{"formula": "amorphous InGaZnO4", "case": "O atom (bonded to 1 In and 2 Ga; 3.19 Å from the defect) at an O vacancy holding one H (charge +1; as H on metal; the missing O was bonded to 3 In and 1 Zn; nearest metals Zn at 1.9 Å, In at 2.0 Å, In at 2.4 Å, In at 2.4 Å and Ga at 3.5 Å)", "xc": "HSE06 on r²SCAN geometries", "remark": "such values missed their lab check; a learned potential made the glass", "quadrupole coupling C_Q of ¹⁷O [MHz]": 5.79}